First-principles data

1. potassium tetrafluoroaluminate (I-4m2), (100)-oriented surface, film thickness 14.6 Å: DFT-PBE surface energy per unit area 0.16 J/m2
2. Ga2AlPAs2 (Imm2), (010) surface, 12.0 Å film: DFT-PBE surface energy per unit area 0.55 J/m2
3. HfTiSi2 (Pmc21), (010)-oriented surface, film thickness 5.1 Å: DFT-PBE surface energy per unit area 2.32 J/m2
4. C40 TaSi2 (P6222), (0001) surface, 11.0 Å film: SevenNet-0 (machine-learned potential) surface energy per unit area 1.57 J/m2
5. FeVSi2 (P21), (100) surface, 13.7 Å film: DFT-PBE (remark: doubtful: it includes the strain energy of another functional's geometry) surface energy per unit area 2.30 J/m2
6. Mn2NiZn (P4/mmm), (110)-oriented surface, film thickness 8.2 Å: DFT-PBEsol surface energy per unit area 1.84 J/m2
7. WRuO4 (Cmmm), (100)-oriented surface, film thickness 13.5 Å: DFT-PBEsol surface energy per unit area 1.44 J/m2
8. ScCoSi (Pnma), (010)-oriented surface, film thickness 7.9 Å: MACE-MPA-0 (machine-learned potential) surface energy per unit area 1.98 J/m2
9. GaAl2Sb3 (P3m1), (11-20)-oriented surface, film thickness 4.4 Å: DFT (LDA) (remark: doubtful: it includes the strain energy of another functional's geometry) surface energy per unit area 0.60 J/m2
10. CSi3 (R3m), (11-20)-oriented surface, film thickness 8.5 Å: Tersoff (force field) surface energy per unit area 0.89 J/m2
11. YPb2TaO6 (Amm2), (010)-oriented surface, film thickness 12.4 Å: DFT-PBE surface energy per unit area 0.55 J/m2
12. LaNi2Si (R-3m), (11-20)-oriented surface, film thickness 6.0 Å: DFT-PBEsol surface energy per unit area 1.63 J/m2
13. NiAgAl2 (R-3m), (11-20)-oriented surface, film thickness 7.0 Å: EAM (force field) surface energy per unit area 1.22 J/m2
14. stishovite (silica) (P42/mnm), (100)-oriented surface, film thickness 8.4 Å: non-SCC DFTB (tight binding) surface energy per unit area 0.87 J/m2; vs experimental value: SiO2 (amorphous): mean surface energy = 0.259 J/m² (296 K, surface in air, HF solution calorimetry)
15. MgZnSe2 (R3m), (11-20)-oriented surface, film thickness 6.1 Å: DFT (LDA) (remark: doubtful: it includes the strain energy of another functional's geometry) surface energy per unit area 0.56 J/m2
16. RuNiSi4 (P4/mmm), (101)-oriented surface, film thickness 6.3 Å: DFT-PBEsol surface energy per unit area 1.28 J/m2
17. HfSnO4 (Cmmm), (010)-oriented surface, film thickness 10.2 Å: DFT-PBEsol surface energy per unit area 1.38 J/m2
18. SrZn2Sb2 (P-3m1), (11-20)-oriented surface, film thickness 9.0 Å: DFT-PBEsol surface energy per unit area 0.50 J/m2
19. W2MoSi6 (C2/m), (100)-oriented surface, film thickness 7.8 Å: DFT-PBEsol surface energy per unit area 2.70 J/m2
20. Pd2Si (P-62m), (10-10) surface, 22.2 Å film: PET-OMat-S (machine-learned potential) surface energy per unit area 1.37 J/m2
21. AuZr2 (I4/mmm), (001)-oriented surface, film thickness 17.1 Å: DFT (LDA) surface energy per unit area 2.45 J/m2
22. K2CuAs (Cmcm), (010)-oriented surface, film thickness 11.4 Å: DFT-PBE surface energy per unit area 0.58 J/m2
23. NiBi2 (C2/m), (001)-oriented surface, film thickness 16.4 Å: SevenNet-0 (machine-learned potential) surface energy per unit area 0.19 J/m2
24. γ-titanium aluminide, (110)-oriented surface, film thickness 10.0 Å: DFT-PBE surface energy per unit area 1.63 J/m2
25. ZnSiSb2 (P3m1), (11-20)-oriented surface, film thickness 8.6 Å: DFT-PBE surface energy per unit area 0.34 J/m2
26. Nb2SC MAX phase, (11-20)-oriented surface, film thickness 8.2 Å: DFT-PBEsol surface energy per unit area 2.21 J/m2
27. indium(I) bromide (Cmcm), (010)-oriented surface, film thickness 6.0 Å: DFT-r2SCAN (remark: doubtful: it includes the strain energy of another functional's geometry) surface energy per unit area 0.09 J/m2
28. cubic cadmium selenide (F-43m), (110)-oriented surface, film thickness 11.0 Å: DFT-PBEsol (remark: doubtful: it includes the strain energy of another functional's geometry) surface energy per unit area 0.35 J/m2
29. NiCu2Al (R-3m), (11-20)-oriented surface, film thickness 6.5 Å: EAM (force field) surface energy per unit area 1.58 J/m2
30. PdNiGe2 (Pmn21), (100) surface, 3.5 Å film: DFT (LDA) (remark: doubtful: it includes the strain energy of another functional's geometry) surface energy per unit area 1.41 J/m2
31. Cd2SSe (P3m1), (11-20)-oriented surface, film thickness 6.3 Å: PET-MAD-S 1.6 (machine-learned potential) surface energy per unit area 0.39 J/m2
32. CaMgO4 (P21/c), (001) surface, 10.3 Å film: DFT-PBEsol surface energy per unit area 0.67 J/m2